Simulation summary

| crystal | symmetry | case | lab value | theory | remark | result |
|---|---|---|---|---|---|---|
| Ca2Nb4Ir3Pt | Amm2 | - | - | PET-OMAD-S (machine-learned potential) | - | θD from the mean sound velocity 269.7 K |
| (101) Al3Fe2Ir surface | No. 123 | 11.0 Å film | - | LDA | doubtful: it includes the strain energy of another functional's geometry | surface energy σ 3.1 J/m^2 |
| Pb5SSe3Te | Cm | (010) surface, 4.3 Å film | - | HSE06 | - | surface energy σ 0.2 J/m^2 |
| IrRh3 | Pm-3m | - | - | r²SCAN | - | cell volume per atom 14 A^3/atom |
| C54 Al2Ru | - | - | - | LDA | doubtful: it includes the strain energy of another functional's geometry | E_form -0.7 eV per atom |
| Cu2CoGeS4 | I-42m | B substituting for Ge, 1 in 4 | - | r²SCAN | not the ground state | energy of substitution 0.3 eV |
| Cu2CdSiS4 | I-42m | Bi substituting for Cd, 1 in 5 | undoped Cu2CdSiS4 (orthorhombic, Pmn21): band gap = 2.45 eV | DD-r²SCANH | - | computed largest Eg near the Fermi energy 1.583 eV; computed highest occupied to lowest unoccupied eigenvalue gap 1.583 eV; total magnetic moment per cell 1 μ_B; largest single-site spin moment (m_max) 0.330 μ_B |
| CsCrTe2 | R-3m | - | - | HSEsol | - | reciprocal of the direction-averaged inverse hole effective mass 0.342 m_0; largest single-site spin moment (m_max) 3.531 μ_B |
| MoNbTa6 | No. 65 | neutral antisite Nb on the Mo sublattice, 32-atom cell, from the pure elements | - | TM | doubtful: it includes the strain energy of another functional's geometry | ΔEf 0.2 eV |
| (11-20) F6GaIn surface | No. 148 | 12.9 Å film | - | r²SCAN | - | electron affinity (EA) 6.0 eV |
| AuBaGe | No. 198 | Sb at the Ge position, 1 in 8 | - | r²SCAN | - | energy of substitution -0.5 eV |
| iridium monoboride (IrB) | No. 194 | neutral missing B atom, 32-atom cell | - | r²SCAN | - | average nearest-neighbor outward relaxation at the defect site -0.326 Å; max. displacement of host atoms 0.326 Å |
| CuNiRuW | No. 47 | - | - | HSE06 | - | cell volume per atom 13 A^3/atom |
| PtGe2 | Fm-3m | - | - | PBEsol | - | density of electronic states g(E) within roughly 0.2 eV on either side of the Fermi level 0.420 states/eV per atom; ⟨vF⟩ 7.447 10⁵ m/s |
| Se4TiZr | No. 10 | Hf at the Zr position, 1 in 4 | - | HSE06+D3(BJ) | - | energy of substitution 0.0 eV |
| silver(I) chloride (AgCl) | No. 160 | (11-20) face, 6.3 Å film | - | rev-vdW-DF2 | doubtful: it includes the strain energy of another functional's geometry | surface energy σ 0.2 J/m^2 |
| C5Nb2Ta2Ti | No. 160 | Hf at the Nb position (site 2 of 2), 1 in 8 | - | r²SCAN | - | lattice parameter a 3.151 Å; unit cell dimension c 38.51 Å; doped-site bond distance d_avg, averaged over the 6 nearest neighbours 2.258 Å; relative change in volume per atom 0.496 % |
| Ni3Cu | C2/m | (010) surface, 7.4 Å film | - | PBEsol | - | density of electronic states g(E) within roughly 0.2 eV on either side of the Fermi level 1.421 states/eV per atom; spin polarization near EF -77.59 %; largest single-site spin moment (m_max) 0.705 μ_B |
| CS4Se3Y8 | No. 166 | Lu at the Y position (next to 3 S and 3 Se), 1 in 16 | - | PBEsol | - | energy of substitution 0.4 eV |
| (110) Hf4TiZn5 surface | No. 123 | 4.6 Å film | - | HISS+SOC | - | computed Eg 0.0 eV |
| Ba2P7Br | P21/m | - | - | PBEsol+D3(BJ) | - | computed largest Eg near the Fermi energy 1.557 eV; computed highest occupied to lowest unoccupied eigenvalue gap 1.557 eV |
| Ca3FeN3 | No. 176 | neutral missing N atom, 28-atom cell | - | r²SCAN | - | average nearest-neighbor outward relaxation at the defect site 0.041 Å; max. displacement of host atoms 0.169 Å |
| MoSSe9Ta4 | No. 8 | As at the Se position (site 9 of 9), 1 in 27 | - | rVV10 | - | energy of substitution 1.3 eV |
| (11-20) Al2O6W surface | No. 162 | 7.2 Å film | - | r²SCAN | doubtful: the cell's symmetry or starting geometry may have kept it from a lower structure | electron affinity (EA) 5.1 eV |
| delafossite copper indium oxide | - | Re at the In position, 1 in 7 | - | HSE06 | doubtful: the moment doesn't fit the electron count, so bands are partly filled on this k-mesh | computed largest Eg near the Fermi energy 1.222 eV; computed highest occupied to lowest unoccupied eigenvalue gap 0.000 eV; total magnetic moment per cell 2.25 μ_B; largest single-site spin moment (m_max) 2.487 μ_B |
| titanite-type CaGe2O5 | C2/c | Zn substituting for Ge (6-fold site), 1 in 8 | - | r²SCAN+D3(BJ)-ATM | - | computed largest Eg near the Fermi energy 2.739 eV; computed highest occupied to lowest unoccupied eigenvalue gap 0.400 eV |
| Bi4O11V2 | No. 2 | W at the vanadium position, 1 in 4 | - | HSE06 | doubtful: differences from other cells or methods may come from unequal k-meshes, smearings or other settings | largest single-site spin moment (m_max) 0.734 μ_B |
| Pb8S6SeTe | No. 10 | Bi at the Pb position (site 3 of 4), 1 in 16 | - | N12 | doubtful: it includes the strain energy of another functional's geometry | energy of substitution 0.8 eV |
| zinc(II) oxide (ZnO) | - | Sn at the Zn position, 1 in 18 | undoped ZnO (wurtzite, P63mc): band gap = 3.37 eV (bulk) | DD-r²SCANH | - | computed largest Eg near the Fermi energy 2.244 eV; computed highest occupied to lowest unoccupied eigenvalue gap 2.244 eV |
| chalcopyrite copper aluminium diselenide | No. 122 | - | - | TASK | - | me* 0.19 m_0 |
| (10-10) Co3GaMg2 surface | No. 194 | 12.6 Å film | - | r²SCAN | - | work function Φ 3.8 eV |
| As3B2In2Sb | No. 8 | - | - | PBEsol | without LO-TO splitting | highest phonon wavenumber at q = 0 (without LO–TO splitting) 591 1/cm |